DFT results

compound  space group  case  functional  remark  result
polar o-Hf₀.₅Zr₀.₅O₂ co-doped with cation-site Ta (6.25%) and anion-site N (3.12%)  -  zero stress, single Hf₁₅Zr₁₅Ta₂O₆₂N₂ SQS, single domain, axis 1 ∥ long axis, axis 3 ∥ P (fluorite reference)  r²SCAN  not checked against measurements  elastic modulus C44 91 GPa; elastic modulus C55 87 GPa; elastic modulus C66 128 GPa
reduced-density amorphous InGaZnO₄ (ρ = 4.75 g cm⁻³)  -  In atom (with a share of the trapped electrons; neighbours O at 2.04, 2.12 and 2.17 Å; nearest metal In at 2.77 Å; 2.07 Å from the defect) at an O vacancy (charge 0; the missing O was bonded to 2 In and 1 Zn; nearest metals In at 2.1 Å, In at 2.2 Å, Zn at 2.5 Å, Zn at 2.8 Å and Zn at 3.6 Å)  r2SCAN ΔSCF  not checked against measurements; a learned potential made the glass  In 3d core-level binding energy shift relative to the In average in the defect-free film 0.16 eV
amorphous Ga₂O₃ (a-Ga₂O₃)  -  O atom (bonded to 3 Ga; 3.12 Å from the defect) at an O vacancy holding one H (charge -1; as H on metal; the missing O was bonded to 3 Ga; nearest metals Ga at 1.3 Å, Ga at 1.6 Å, Ga at 2.6 Å, Ga at 3.5 Å and Ga at 3.5 Å)  r²SCAN  not checked against measurements; a learned potential made the glass; metals trap two of the electrons, and in HSE06 such forms are almost never as stable as charge +1; without the cell's charged background, about 0.2 eV higher per unit of positive charge; with the core hole its sign may differ  initial-state O 1s core-level binding energy shift relative to the O average in the defect-free film 0.09 eV; initial-state ΔBE(O 1s) vs. the same atom without the defect -0.25 eV
single Ru adatom at an Ag-decorated B step of Ru(0001) (triangular microfacet, Ag in every third edge site)  -  -  transition-state theory on r2SCAN+rVV10 with PBEsol's prefactor  this method missed its lab check on barriers; the adatom is metastable, as it's lower once it enters or rearranges the surface; the program warned about an electronic state; functionals disagree on its spin; the slab's magnetism may be an artefact; the added element's arrangement is assumed  on-terrace surface-diffusion hopping rate per path at 25 °C 210 s⁻¹; on-terrace surface-diffusion hopping rate per path at 100 °C 23000 s⁻¹; on-terrace surface-diffusion hopping rate per path at 250 °C 5.1e+06 s⁻¹; on-terrace surface-diffusion hopping rate per path at 400 °C 1e+08 s⁻¹
the (21-32) twin boundary in hcp Zr  -  -  r²SCAN  not checked against measurements; r2SCAN puts another bulk phase lower  reversible work of separation into plain, relaxed crystal faces 2.99 J m-2
alpha-cristobalite SiO₂ (101) surface, single silanol coverage 4.9 /nm²  -  reaction O-Mo(NtBu)2(NMe2)* + H2O + H2O → O-Mo(NtBu)2(OH)* + HNMe2 + H2O (co-reactant's ligand exchange; following O-H* + Mo(NtBu)2(NMe2)2 → O-Mo(NtBu)2(NMe2)* + HNMe2; the grafted Mo is bonded to one O of the surface), surface cell area 1.63 nm²  rev-vdW-DF2//r2SCAN+rVV10  r2SCAN+rVV10 missed its lab check on barriers  activation energy from the adsorbed state 0.03 eV; apparent activation energy (TS relative to the separated reactants) -0.60 eV; E_b,rev referenced to the adsorbed products 0.67 eV; overall reaction barrier, maximum energy rise from any state to a subsequent state, including product desorption 1.53 eV
one Mo atom on an ideal, vacancy-free GaSe ML membrane (freestanding)  -  -  RPBE on r2SCAN+rVV10 geometries  the same calculation in r2SCAN+rVV10 missed its lab check  −ΔE_ads at the most stable site, relative to the free atom 2.69 eV
Al₀.₆₇Sc₀.₃₃N:Be (rock salt, 12.5 cation% Be, 4.17% of N sites vacant for charge compensation)  -  stress-free, Al₂₆Sc₁₆Be₆N₄₆ SQS supercell, one configuration  GGA-PBEsol  not checked against measurements  lattice constant a 4.221 Å
tetragonal (P42/nmc) HfO2 with Ba on 3.12% of the cation sites and compensating vacancies on 1.56% of the O sites  -  clamped to the polar phase's (111) plane at +3% biaxial strain, in its own lowest orientation, one quasi-random Hf31BaO63 cell  r²SCAN  the same calculation in r2SCAN+rVV10 missed its lab check; the tetragonal cell is distorted, and is tetragonal only on average  energy difference from the polar Pca2_1 film, E − E_film(Pca2_1) 14.7 meV per formula unit
ruthenium aluminide  Pm3̄m  step edge parallel to [11̄0] between (110) terraces, single-height step on vicinal (5 5 1̄) with 14.9 Å wide terraces, no reconstruction, PBEsol lowest-energy edge at midpoint chemical potentials, minimum coordination number 7 at Al, 0.5 extra Al atoms per repeat unit with respect to the bulk and terraces  GGA-PBEsol  the same calculation in r2SCAN+rVV10 missed its lab check; not converged with the slab's thickness or the k-mesh  step energy per repeat unit at the midpoint of the pure-element chemical potential limits 159 meV; step formation energy β per unit length (chemical potentials halfway between the elemental limits) 37.8 meV/Å; formation energy per step period at the chemical potential of elemental ruthenium 466 meV; formation energy per step period at the chemical potential of elemental aluminum -148 meV
transition state of the gas-phase silylation Nb((CH3)3CN)(N(CH3)2)3 + Si2H6 → Nb((CH3)3CN)(N(CH3)2)2(SiH3) + SiH3N(CH3)2  -  on the S = 0 spin surface  ωB97X-D3(BJ)  -  imaginary frequency magnitude 224 cm-1; niobium–silicon interatomic distance for the additional bond joining the reactants 2.85 Å; Mayer bond order for the additional inter-reactant Nb-Si bond 0.28; niobium–hydrogen interatomic distance for the additional bond joining the reactants 2.50 Å; Mayer bond order for the additional inter-reactant Nb-H bond 0.15; Hirshfeld partial charge summed over the first reactant's atoms 0.20 e
formation of Mo((CH₃)₃CN)* and CH₃C(CH₂)(CH₃)N* from the adsorbed Mo(CH₃C(CH₂)(CH₃)N)((CH₃)₃CN) complex on Mo(111)  -  -  harmonic transition-state theory on optB88-vdW//rev-vdW-DF2  the same calculation in rev-vdW-DF2 missed its lab check on barriers  log10 of the forward rate constant in s⁻¹ at 200 °C 0.0; log10 of the forward rate constant in s⁻¹ at 300 °C 2.3; log10 of the forward rate constant in s⁻¹ at 400 °C 3.9; lg(k_rev/s⁻¹) at 300 °C, site-normalised, unit coverages 8.1
isolated slab with 5 metal-atom layers built from bulk P21/c HfO₂ in the (101) orientation  -  before adsorption  r2SCAN+rVV10  not checked against measurements; the k-mesh can miss a band edge  electron affinity χ referenced to the bulk CBM on the side with the higher vacuum level 2.85 eV; E_vac − E_CBM(bulk) at the face with the lower vacuum level 2.13 eV
Zr(NEtMe)4 adsorbed on Si(100)-(2×1), with one H on each dimer atom  -  undissociated, 0.42 molecules/nm²  r2SCAN+rVV10  -  slab deformation energy 0.01 eV; adsorbate deformation energy 0.06 eV; adsorbate-surface interaction energy relative to the deformed fragments -0.78 eV; nonlocal correlation contribution to the adsorption energy (dispersion) -0.59 eV
the reaction Ta(C2H5)I4* → TaI4* + C2H5* on Al-terminated Al3Ta(110)  -  -  optB88-vdW//rev-vdW-DF2  the same calculation in rev-vdW-DF2 missed its lab check  transition-state energy relative to the adsorbed reactant 0.25 eV
amorphous In-Ga-Zn-O (In:Ga:Zn = 1:1:4)  -  O atom (neighbours Zn at 1.93 Å (which has 4 O), Zn at 1.95 Å (4 O), Zn at 1.99 Å (4 O), Zn at 2.03 Å (3 O); 2.96 Å from the defect) at an O vacancy (charge 0; the missing O was bonded to 1 In, 1 Ga and 1 Zn; nearest metals In at 1.1 Å, Zn at 1.8 Å, Ga at 2.9 Å, Zn at 3.1 Å and Zn at 3.3 Å)  LAK on r2SCAN geometries  such values missed their lab check; a learned potential made the glass  electric quadrupole coupling constant C_Q of the O-17 nucleus 1.35 MHz; η (EFG) 0.25
layered hexagonal (held flat) GaN with Lu on 16.7% of the cation sites  -  clamped to the wurtzite phase's (0001) plane at 0% biaxial strain, one quasi-random Ga40Lu8N48 cell  GGA-PBEsol  not checked against measurements  energy difference from the wurtzite film, E − E_film(wurtzite) 431.2 meV per formula unit
copper  Fm3̄m  Mg_Cu + H_i defect complex, 108-atom host supercell  r²SCAN  not checked against measurements  E_b of the most stable configuration found (E_b > 0 for attraction) 0.009 eV
dissociation of adsorbed acac into adsorbed CH₃C(O)CC(CH₃)O and H on Ir(211)  -  acac: acetylacetonate  RPBE//rev-vdW-DF2  -  transition-state energy relative to the adsorbed reactant 0.51 eV
polar orthorhombic Hf₀.₅Zr₀.₅O₂ (space group 29) with cation-site Y at 6.25% and compensating O vacancies on 1.56% of the O sublattice  -  film orientation (111), biaxial strain +3%, one Hf₁₅Zr₁₅Y₂O₆₃ SQS, switching path: uniform, via tetragonal  HSE06 on r2SCAN+rVV10 geometries  not checked against measurements; the tetragonal structure is distorted  switching barrier E_b 15.7 meV per formula unit
solid Cu(C7H12NS2)2 (C7H12NS2 has SMILES S=C([S-])N1CCCCCC1)  -  molecular crystal, space group P21/c, 2 formula units per primitive cell  rev-vdW-DF2  this method missed its lab check on differences between like compounds; this functional's sublimation energies depend on the pseudopotentials  static-lattice sublimation energy 191.2 kJ mol⁻¹; Δ_subH at 298 K (approximated by static Δ_subE − 2RT) 186.3 kJ mol⁻¹; static sublimation energy without molecular relaxation 200.8 kJ mol⁻¹; molecular relaxation energy (gas-phase minimum minus isolated molecule at its crystal geometry) -9.6 kJ mol⁻¹
bare Pd(111) surface  -  etch step CCl4(g) → CCl3 (on 2 Pd) + Cl (on 3 Pd), where the CCl3 is held only through its Cl, with no bond from its C to the surface (CCl4 breaking its C-Cl bond), surface unit cell of 1.05 nm²  r2SCAN+rVV10  not checked against measurements; r2SCAN+rVV10's magnetism here may be an artefact  reactant adsorption energy before reaction (negative means binding) -1.03 eV
a free-standing (110) film of 6 cation layers cut from tetragonal (P42/nmc) ZrO2  -  indexed on a 3.6 × 3.6 × 5.2 Å cell, with 2 × (O added as a peroxide) on each face per 26 Å² cell  r2SCAN+rVV10  not checked against measurements  cation layer 1 effective coordination number (layers numbered from the surface, mean of top and bottom) 7.4; cation layer 2 effective coordination number (layers numbered from the surface, mean of top and bottom) 6.6; cation layer 3 effective coordination number (layers numbered from the surface, mean of top and bottom) 6.7
amorphous In-Ga-Zn-O (In:Ga:Zn = 1:3:2)  -  Ga atom (neighbours O at 1.79, 1.82, 1.85 and 1.89 Å; nearest metal Ga at 3.08 Å; 3.15 Å from the defect) at interstitial H (charge 0; as H on metal; nearest metals Zn at 1.8 Å, Ga at 2.4 Å, Ga at 2.6 Å, Ga at 3.1 Å and Ga at 3.3 Å)  r²SCAN  a learned potential made the glass; this method's Ga and In couplings were 30 to 70% too small in two measured radicals; the isotropic part lacks core polarization; this form is never the stable one in HSE06  ⁶⁹Ga isotropic HFC constant -23.5 MHz; smallest-magnitude principal value of the ⁶⁹Ga hyperfine tensor -21.8 MHz; principal value of A(⁶⁹Ga) with the second-largest magnitude -23.9 MHz; ⁶⁹Ga hyperfine coupling A_zz (largest-magnitude principal value) -24.9 MHz
5-layer stack of BN in Ab Bc Cb Ba Ac stacking  -  stacking written from the bottom layer up, anion sites capitalized  HSE06 on r2SCAN+rVV10 geometries  not checked against measurements  conduction band edge at M with respect to the vacuum level above the slab -0.867 eV; wavefunction weight on layer 1 from the bottom at the conduction band edge E_c 3 %; wavefunction weight on layer 2 from the bottom at the conduction band edge E_c 12 %; wavefunction weight on layer 3 from the bottom at the conduction band edge E_c 28 %; wavefunction weight on layer 4 from the bottom at the conduction band edge E_c 32 %; wavefunction weight on layer 5 from the bottom at the conduction band edge E_c 25 %
thermal AB-cycle ALD of CoAl (A = Co(CO)₃(NO), B = Al(C₂H₅)₃) on Al/Co-terminated CoAl(110)  -  doses: 10 Pa for 2 s then 100 Pa for 10 s, with 5 s purges  a mean-field microkinetic model on rev-vdW-DF2 (worse than guessing on published processes)  this model missed its lab check; growth from the precursor alone may be false; the model has no sink for the precursor's carbon, so any that stays limits growth; saturation is unsure, as dense layers rebuild the surface; no growth of CoAl, with solid AlN favoured; that may be false, as this functional puts deposition too far uphill  net growth per cycle of aluminum at a deposition temperature of 100 °C 0.00 atoms/nm²; net growth per cycle of cobalt at a deposition temperature of 100 °C 0.00 atoms/nm²; net growth per cycle of aluminum at a deposition temperature of 200 °C 0.00 atoms/nm²; net growth per cycle of cobalt at a deposition temperature of 200 °C 0.00 atoms/nm²
α-alumina  -  boron atom occupying an oxygen lattice site, chemical potentials referenced to the elemental phases  rev-vdW-DF2 with HSE06 band edges  not checked against measurements  formation energy ΔE_f with the Fermi level at the center of the bandgap 10.60 eV; lowest-formation-energy charge state at midgap 2 e
wurtzite zinc oxide  -  nitrogen atom occupying an oxygen lattice site paired with a silicon atom occupying a zinc lattice site, in the q = +1 charge state  r²SCAN  such values missed their lab check  initial-state O 1s core-level shift ΔE_B with respect to the perfect crystal for the atom at 2.1 Å from the defect centre 1.22 eV; O 1s ΔBE (initial state, defective minus perfect crystal, 2-atom average at 2.2 Å from the defect center) 1.23 eV; initial-state O 1s core-level shift ΔE_B with respect to the perfect crystal for the atom at 3.1 Å from the defect centre 0.31 eV; O 1s ΔBE (initial state, defective minus perfect crystal, 2-atom average at 3.4 Å from the defect center) 0.28 eV
gaseous AsH2(OEt)⁺  -  doublet, cation of: ethoxyarsine  ωB97X-D3(BJ)  -  As–H interatomic distance (central atom to ligand) 1.508 Å; As-O internuclear distance 1.705 Å; angle H-As-H 109 degrees; min ∠H-As-O 101 degrees; largest H–As–O bond angle 109 degrees
rutile TiO2 with 1 Zn for Ti and 1 W for Ti in 8 formula units  -  lowest arrangement found, stress-free, space group Cm, the ideal rutile cell's axes a ≤ b  r2SCAN+rVV10  not checked against measurements; functionals give different space groups; the cell is polar, so this may be a frozen ferroelectric's response; undoped rutile TiO2 comes out much too soft; includes local shifts around the defects  ionic polarization calculated from formal charges 9.1 μC/cm2
gaseous IrH(CO)2  -  name: dicarbonylhydridoiridium  PBE0-D3(BJ)//ωB97X-D3(BJ)  not checked against measurements  IP_vert 8.54 eV; adiabatic ionization potential 8.18 eV; electron affinity at the fixed neutral geometry 1.34 eV; adiabatic EA 1.71 eV; anion vertical electron detachment energy (VEDE) 2.18 eV
dissociative electron ionisation of isolated InH₂(OH) (products: InH₂, OH⁺, 2 e⁻)  -  -  CCSD(T)//ωB97X-D3(BJ)  not checked against measurements  thermodynamic energy threshold E_thr at 0 K 16.91 eV